ZnPd(CN)2 (Cmcm) / DFT (PBEsol) / formation energy 0.27 eV/atom
VReCl6 (#31) / r²SCAN+U / average volume per atom 26.1 Å^3/atom
Ca2YNbO6 (#4) / r²SCANh / calculated bandgap 5.21 eV
Li5ScIr2 (#122) / r2SCAN meta-GGA / formation energy -0.19 eV/atom
Bi2SeS2 (P-3m1) / r²SCANh / calculated bandgap 1.70 eV
Mn5PtSn2 (P4/mmm), transition: Néel / DFT (PBE) / magnetic disordering energy 36 meV per spin / fraction of the local moment magnitude retained in the spin-disordered state 97 % / pressure change on spin disordering -0.8 GPa
CsRaBi (#129) / DFT (PBE) / D_calc 5.29 g/cm^3 / cohesion energy 2.14 eV/atom
LiReMn2H6 (#225) / r2SCAN meta-GGA / net magnetic moment μ 0.00 μ_B/atom